Simulation summary

[DFT-PBEsol] Sr4SbBr5 [C2/m]: average volume per atom = 37.2 Å³/atom
[PBEsol+DMFT] FeCo4 [I4/m, no. 87], (1 1 0) face, 13.2 Å film: largest lasting magnetic moment of any d shell in the paramagnetic regime = 2.131 Bohr magnetons, largest instantaneous d-shell magnetic moment = 2.509 Bohr magnetons
[vdW-DF] Ag4Cu [C2/c, no. 15] (remark: doubtful: it includes the strain energy of another functional's geometry): formation enthalpy = 0.11 eV/atom
[r2SCAN+SOC] Ca2Rh3AlSi4 [P-4m2, no. 115], neutral Ca vacancy defect, 30-atom cell: DOS near E_F (about ±0.4 eV) = 0.487 states/eV per atom